Simulation summary

1. ordered Hg0.2Zn0.8S0.4Te0.6 (Cm, no. 8): Stillinger-Weber (force field) Hill shear modulus 28.86 GPa, Hill Young's modulus E_H 77.29 GPa, ν (Hill average) 0.339, polycrystalline longitudinal sound velocity 4.494 km/s, polycrystalline transverse sound velocity 2.219 km/s, Debye temperature Θ_D from the average sound velocity 251.2 K
2. BaZnAlSi2 (I-4m2), (100) surface, 8.9 Å film: PBEsol+D3(BJ) density of states within about 0.2 eV of the Fermi energy 0.305 states/eV per atom
3. hexagonal-diamond Ge (P63/mmc), Mn substituting for Ge, 1 in 48: GGA-PBEsol (remark: doubtful: the k-mesh, or the interpolation on it, may be too coarse) net μ_spin per cell 3.009 μ_B, largest local spin magnetic moment μ_spin 3.097 μ_B
4. TaMnRuGa (F-43m, no. 216), neutral Ga on the Ru site (Ga_{Ru}), 32-atom cell: r²SCAN density of states within about 0.4 eV of the Fermi energy 0.521 states/eV per atom, degree of spin polarisation around E_F -72.28 %, net μ_spin per cell 6.989 μ_B, largest local spin magnetic moment μ_spin 2.618 μ_B
5. ordered Si1.5Ge0.5C (C222, no. 21): r²SCAN density of states within about 0.4 eV of the Fermi energy 0.095 states/eV per atom
6. ordered CaNbSn0.25Ge0.75 (Amm2, no. 38): HSE (remark: doubtful: it includes the strain energy of another functional's geometry) enthalpy of mixing ΔH_mix from the I4/mmm end members CaNbGe and CaNbSn 6.899 meV atom⁻¹
7. Sr3Ir4Ga4 (I-42m, no. 121), Si atom occupying a Ga lattice site (Si_{Ga}), 1 in 12: HSE density of states within about 0.4 eV of the Fermi energy 0.441 states/eV per atom
8. BaNiSn2(11-20) surface (R-3m, no. 166), 8.7 Å film: r²SCAN work function Φ 3.33 eV
9. Ba2AuCuAs2(11-20) surface (P-6m2, no. 187), 8.8 Å film: vdW-DF-C09 calculated energy gap 0.69 eV
10. LaRh4Sn6(001) surface (I-42m, no. 121), 4.8 Å film: r2SCAN+SOC work function Φ 4.59 eV
11. Bi3InSb2Te9 (Cm): OFR2 calculated energy gap 0.30 eV
12. Ge5Si (P21, no. 4), neutral Ge vacancy (V_{Ge}) (site 4 of 5), 24-atom cell: SOGGA11 calculated E_gap (HOMO-LUMO) 0.000 eV
13. Cs2IrFCl5 (I4mm), (100) surface, 7.1 Å film: HSE03 calculated energy gap 1.34 eV
14. YNi4GaAl2(11-20) surface (R-3m, no. 166), 8.0 Å film: optPBE-vdW (remark: doubtful: it includes the strain energy of another functional's geometry) specific surface energy 1.57 J/m2
15. Ta3VB4 (Cm, no. 8): r²SCAN mean bond length at the Ta site for 7-fold coordination 2.397 Å, mean bond length at the V site for 7-fold coordination 2.376 Å
16. NiSi (nickel monosilicide), (001)-oriented slab, about 8 Å thick, with Co for the outermost Ni: MGGAC work function Φ 4.72 eV